| Crystal | Space group | System | Method | Remark | Result |
|---|---|---|---|---|---|
| wurtzite GaN | P63mc | Sc on Ga's site next to interstitial N, charge -1, C1 symmetry, local vibrational mode: the 2nd highest of 5 | HSE06 at r2SCAN's lattice | the structure may be metastable in r2SCAN | wave number within the harmonic approximation 828 cm-1 |
| molybdenite (MoS₂) | P6₃/mmc, no. 194 | Nb-for-Mo substitution next to an O-for-S substitution, 2H polytype, at the measured lattice, charge -1, Cs symmetry, local vibrational mode: the highest of 4 | RPBE | - | wave number within the harmonic approximation 529 cm-1 |
| OH-covered monoclinic HfO₂(1̄11) (2.3 terminal OH nm⁻², 2.3 bridging OH nm⁻²) | - | band of the Hf-O stretch of OH bonded to Hf (one mode per cell) at the reacting site before the step O-H* + MoOCl4 → O-MoOCl3* + HCl, 1.3 nm² cell | DFT (PBEsol) | such values missed their lab check in r2SCAN+rVV10; other bonds also changed, which the equation doesn't show; less sure, as it couples to atoms that were held | wave number (harmonic) 513 cm-1 |
| hexagonal La₂O₃ | - | Si-for-La substitution next to a La vacancy defect, charge -2, C1 but nearly Cs symmetry, local vibrational mode: the 3rd highest of 5 | HSE06 at r2SCAN's lattice | its lab check passed, but had no case like this | wave number within the harmonic approximation 829 cm-1 |
| H:Si₀.₅Ge₀.₅(100)-2×1 with both atoms of every dimer singly H-terminated | - | band of the bend of GeH bonded to Ge and two Si (2 modes per cell) at the reacting site before the step Si-H* + Hf(NEtMe)4 → Si-Hf(NEtMe)3* + HNEtMe, 1.2 nm² cell | DFT (PBEsol) | one random arrangement of the alloy | intensity-weighted ⟨ν̃_harm⟩ 536 cm-1 |
| bare Mo(110) surface | - | band of the scissor of CH2 bonded to C and three Mo (one mode per cell) at the reacting site after the step ZnEt2 → ZnEt* + Et*, 1.1 nm² cell | DFT (PBEsol) | such values missed their lab check in r2SCAN+rVV10; the product may have lower forms | wave number (harmonic) 1250 cm-1 |
| α-cristobalite SiO₂(101) surface with 4.9 single silanol groups per nm² | - | band of the antisymmetric Sn-O stretch of OH bonded to Sn (one mode per cell) at the reacting site before the step Sn-O-H* + HfCl4 → Sn-O-HfCl3* + HCl (earlier: SnCl4 binds at O-H and loses Cl as HCl, then H2O replaces the grafted group's Cl with OH, releasing HCl (three times)), 1.6 nm² cell | rev-vdW-DF2 | such values missed their lab check in r2SCAN+rVV10 | wave number (harmonic) 568 cm-1 |
| hydroxylated α-Al₂O₃(0001) surface with 15.3 bridging OH groups per nm² | - | band of the bend of CH bonded to two C (the 5th highest in wavenumber of 9 such; 2 modes per cell) at the reacting site after the step O-H* + SiPh(OMe)3 → O-SiPh(OMe)2* + MeOH, 1.4 nm² cell | rev-vdW-DF2 | such values missed their lab check in r2SCAN+rVV10; the product may have lower forms | intensity-weighted ⟨ν̃_harm⟩ 968 cm-1 |
| zinc-blende ZnSe | - | Se vacancy defect next to interstitial H, charge -1, C2v symmetry, local vibrational mode: the 3rd highest of 3, a bend or wag of H across its bonds to Zn and Zn | RPBE at r2SCAN's lattice | the cell may be too small | harmonic vibrational frequency (64-site supercell, single k-point) 508 cm-1 |
| 4H-SiC | P6₃mc, no. 186 | C antisite on the Si site next to an O-for-C substitution, 4H polytype, charge +1, Cs symmetry, local vibrational mode: the 2nd highest of 3, mostly of atoms other than the defect's C and O, in a phonon gap | PBEsol at r2SCAN's lattice | its lab check passed, but had no case like this | wave number within the harmonic approximation 690 cm-1 |
| β-Si₃N₄(0001) with 6.0 OH/nm² and 6.0 NH/nm² | - | band of the O-H stretch of OH bonded to Si (one mode per cell) at the reacting site after the step O-H* + HfCl4 → O-HfCl3* + HCl, 1.5 nm² cell | r2SCAN+rVV10 | such values missed their lab check in r2SCAN+rVV10; the product may have lower forms | wave number (harmonic) 3807 cm-1; 0→1 transition wavenumber (Morse oscillator estimate) 3620 cm-1; harmonic frequency of the deuterated isotopologue (D replacing H) 2771 cm-1 |
| Si(111), with one OH on each top Si atom | - | band of the Hf-Cl stretch of Cl bonded to Hf (mixed with the motion of the slab's own bonds; 2 modes per cell) at the reacting site after the step O-H* + HfCl4 → O-HfCl3* + HCl, 1.2 nm² cell | r2SCAN+rVV10 | an idealized termination; the product may have lower forms; less sure, as it couples to atoms that were held | intensity-weighted ⟨ν̃_harm⟩ 358 cm-1; harmonic frequency of the deuterated isotopologue (D replacing H) 353 cm-1 |